Computed values

IrPt8 [I4/mmm], (001) surface, 3.9 Å film
functional: GGA-PBEsol
surface formation energy: 2.3 J m-2

orthorhombic Y₃AlSe₂ [Immm, No. 71], (0 0 1) surface plane, 19.0 Å slab
functional: HSE12s
remark: doubtful: it includes the strain energy of another functional's geometry
surface formation energy: 1.0 J m-2

orthorhombic WMoSSe₃ [Pmc2₁, No. 26], nanosheet, 3 layers thick
functional: HSE12+SOC
theoretical band-gap energy: 1.5 eV

Sc2NiGa [P4/mmm], (110) surface, 4.5 Å film
functional: HISS
density of states within about 0.2 eV of the Fermi energy: 0.826 states/eV per atom